Calculations on a C atom (in CH3Zn; bonded to 3 H and Zn) of the adsorbed product of the step O-H* + ZnMe2 → O-ZnMe* + CH4 on (0001) face of wurtzite-structure ZnO after hydroxylation, carrying 5.6 OH bridges per nm² (adsorbate coverage of 0.92 per nm²) with r2SCAN+rVV10 (remark: the slab has an unscreened polarization field; the product may have lower forms) yield a bond length d(C-H) of 1.09 angstrom, a bond length d(C-Zn) of 1.94 angstrom and a Δz above the uppermost heavy atom of the adsorbate-free surface of 3.4 angstrom.

Calculations on a C atom (in C14H17Ru; bonded to H and 2 C, and to 2 Ta of the surface) of reacted Ru(EtCp)2 (split into C14H17Ru (on Ta) and H (on Ta)) on bare Ta(110) surface (adsorbate coverage of 0.81 per nm²) with r2SCAN+rVV10 (remark: other products may be lower) yield a bond length d(C-H) of 1.10 angstrom, a d$_{min}$(C–C) of 1.44 angstrom, a longest C-C bond distance of 1.49 angstrom, a smallest r(C–Ta) to a substrate atom of 2.39 angstrom, a C-Ta bond length to surface (max) of 2.46 angstrom and a Δz above the uppermost heavy atom of the adsorbate-free surface of 2.0 angstrom.

Calculations on a C atom (in C5H5Mg; bonded to H, 2 C and Mg; one of 5 alike) of the adsorbed product of the step MgCp2 → Mg(C5H5)* + C5H5* on clean Si(100)-p(2×2) with buckled dimers (adsorbate coverage of 0.85 per nm²) with r2SCAN+rVV10 (remark: the product may have lower forms) yield a bond length d(C-H) of 1.08 angstrom, a bond length d(C-C) of 1.42 angstrom, a bond length d(C-Mg) of 2.33 angstrom and a Δz above the uppermost heavy atom of the adsorbate-free surface of 3.3 angstrom.

Calculations on a C atom (in C8H13Pt; bonded to 3 H and C) of reacted Pt(MeCp)Me3 (split into C8H13Pt (on Ge) and CH3 (on Ge)) on clean Ge(100)-p(2×2) with buckled dimers (adsorbate coverage of 0.78 per nm²) with r2SCAN+rVV10 (remark: other products may be lower) yield a bond length d(C-H) of 1.09 angstrom, a bond length d(C-C) of 1.49 angstrom and a Δz above the uppermost heavy atom of the adsorbate-free surface of 4.4 angstrom.

Calculations on a C atom (bonded to H, N and C; one of 2 alike) of intact adsorbed pyridine on bare (010) β-Ga$_2$O$_3$ (adsorbate coverage of 0.73 per nm²) with r2SCAN+rVV10 (remark: the surface is metastable, as it has a lower form) yield a bond length d(C-H) of 1.09 angstrom, a bond length d(C-N) of 1.35 angstrom, a bond length d(C-C) of 1.38 angstrom and a Δz above the uppermost heavy atom of the adsorbate-free surface of 1.8 angstrom.

Calculations on a C atom (in C5H5; bonded to H and 2 C; one of 4 alike) of the adsorbed product of the step CoCp2 → Co(C5H5)* + C5H5* on bare Al(111) surface (adsorbate coverage of 0.91 per nm²) with r2SCAN+rVV10 (remark: the product may have lower forms) yield a bond length d(C-H) of 1.08 angstrom, a d$_{min}$(C–C) of 1.40 angstrom, a longest C-C bond distance of 1.43 angstrom and a Δz above the uppermost heavy atom of the adsorbate-free surface of 2.8 angstrom.

Calculations on a C atom (in C12H33N4Zr; bonded to 3 H and C; C-C 1.52 Å; one of 3 alike) of reacted Zr(NEtMe)4 (turned into C12H33N4Zr (with H from the slab, on O)) on amorphous Al$_2$O$_3$ bearing 7.2 OH groups per square nanometer (adsorbate coverage of 0.45 per nm²) with r2SCAN+rVV10 (remark: one small patch, and a learned potential made the glass; the surface is metastable, as it has a lower form; other products may be lower) yield a bond length d(C-H) of 1.09 angstrom and a Δz above the uppermost heavy atom of the adsorbate-free surface of 3.3 angstrom.

With r2SCAN+rVV10, we obtain for a C atom (bonded to 3 H and Al) of intact adsorbed AlMeCl2 on amorphous HfO$_2$ bearing 6.7 OH groups per square nanometer (adsorbate coverage of 0.84 per nm²) (remark: one small patch, and a learned potential made the glass; partly dissociated, with a bond stretched by over 18%) a bond length d(C-H) of 1.09 angstrom, a bond length d(C-Al) of 1.94 angstrom and a Δz above the uppermost heavy atom of the adsorbate-free surface of 1.8 angstrom.